Compound, Case, Method, Remark, Initial-state oxygen 1s core-electron binding energy minus its mean value in the film without defects [eV], Initial-state chemical shift of the O 1s XPS binding energy from the same atom's defect-free value [eV]
amorphous InGaZnO4, "O atom (bonded to 2 In and 1 Zn; 3.98 Å from the defect) at an O vacancy holding one H (charge -1; as H on metal; the missing O was bonded to 3 In and 1 Zn; nearest metals In at 2.1 Å, Zn at 2.3 Å, In at 2.5 Å, In at 2.8 Å and Ga at 3.0 Å)", r²SCAN, "not checked against measurements; a learned potential made the glass; it may ionize in a larger cell; metals trap two of the electrons, and in HSE06 such forms are almost never as stable as charge +1; includes a lasting rearrangement of the glass; without the cell's charged background, about 0.2 eV higher per unit of positive charge; with the core hole its sign may differ", -0.35, 0.17